Relaxed structures from a DFT study of SiF adsorbed on Si-terminated ZrSi2(021) (axes c < a < b)

They can include metastable forms and reference structures, such as a clean host or a free molecule. Learned potentials proposed many of the starting structures, and made any amorphous part.

A slab (FSi37Zr18), relaxed in rev-vdW-DF2 with the first 30 atoms held:
56
Lattice="9.9472 0 0 -3.7619 9.2084 0 0 0 25" pbc="T T F"
Si 2.498 0.55 6
Si 4.559 3.619 6
Si 6.621 6.689 6
Si 7.399 1.712 6.352
Si -0.487 4.781 6.352
Si 1.575 7.851 6.352
Zr 9.669 0.187 7.045
Zr 1.783 3.256 7.045
Zr 3.845 6.326 7.045
Zr 4.782 1.242 7.301
Zr 6.844 4.311 7.301
Zr -1.041 7.381 7.301
Si -0.833 2.787 7.994
Si 1.229 5.856 7.994
Si 3.291 8.926 7.994
Si 2.007 0.879 8.345
Si 4.068 3.949 8.345
Si 6.13 7.018 8.345
Si 5.917 2.707 9.291
Si -1.969 5.777 9.291
Si 0.093 8.846 9.291
Si 8.756 0.8 9.642
Si 0.871 3.869 9.642
Si 2.932 6.939 9.642
Zr 3.141 2.345 10.335
Zr 5.202 5.414 10.335
Zr -2.683 8.484 10.335
Zr 6.14 0.33 10.591
Zr 8.202 3.4 10.591
Zr 0.316 6.469 10.591
Si 0.509 1.89 11.264
Si 2.57 4.956 11.286
Si 4.628 8.023 11.264
Si 5.403 3.052 11.669
Si -2.466 6.106 11.654
Si -0.4 9.182 11.654
Si 7.238 1.82 12.606
Si -0.656 4.883 12.61
Si 1.417 7.969 12.61
Si -3.555 9.069 12.836
Si 2.258 2.97 13.034
Si 4.29 5.995 13.034
Zr -1.257 7.526 13.639
Zr 4.568 1.397 13.66
Zr 6.619 4.452 13.66
Zr -0.401 2.431 13.841
Zr 3.783 8.66 13.841
Zr 1.667 5.562 13.882
Si 1.888 0.924 14.449
Si 6.044 7.111 14.449
Si 3.887 4.071 14.562
Si 6.967 2.002 14.958
Si -0.846 5.007 14.952
Si 1.23 8.098 14.952
Si 9.869 0.052 15.53
F 9.756 0.128 17.146

A slab (FSi37Zr18), relaxed in rev-vdW-DF2 with the first 30 atoms held:
56
Lattice="9.9472 0 0 -3.7619 9.2084 0 0 0 25" pbc="T T F"
Si 2.498 0.55 6
Si 4.559 3.619 6
Si 6.621 6.689 6
Si 7.399 1.712 6.352
Si -0.487 4.781 6.352
Si 1.575 7.851 6.352
Zr 9.669 0.187 7.045
Zr 1.783 3.256 7.045
Zr 3.845 6.326 7.045
Zr 4.782 1.242 7.301
Zr 6.844 4.311 7.301
Zr -1.041 7.381 7.301
Si -0.833 2.787 7.994
Si 1.229 5.856 7.994
Si 3.291 8.926 7.994
Si 2.007 0.879 8.345
Si 4.068 3.949 8.345
Si 6.13 7.018 8.345
Si 5.917 2.707 9.291
Si -1.969 5.777 9.291
Si 0.093 8.846 9.291
Si 8.756 0.8 9.642
Si 0.871 3.869 9.642
Si 2.932 6.939 9.642
Zr 3.141 2.345 10.335
Zr 5.202 5.414 10.335
Zr -2.683 8.484 10.335
Zr 6.14 0.33 10.591
Zr 8.202 3.4 10.591
Zr 0.316 6.469 10.591
Si 0.514 1.884 11.274
Si 2.582 4.947 11.297
Si 4.635 8.019 11.274
Si 5.399 3.054 11.664
Si -2.488 6.134 11.656
Si -0.434 9.193 11.656
Si 7.206 1.841 12.643
Si -0.665 4.906 12.582
Si 1.391 7.969 12.582
Si 2.236 2.914 12.975
Si 4.333 6.038 12.975
Si -3.58 9.086 12.976
Zr 4.522 1.375 13.643
Zr 6.621 4.501 13.64
Zr -1.284 7.544 13.647
Zr -0.384 2.505 13.86
Zr 1.639 5.581 13.853
Zr 3.721 8.618 13.859
Si 1.791 0.987 14.511
Si 3.826 4.112 14.458
Si 5.948 7.177 14.511
Si -0.858 5.031 14.923
Si 1.204 8.099 14.924
Si 7.068 1.937 15.021
Si 5.278 3.125 15.841
F 5.176 3.187 17.454
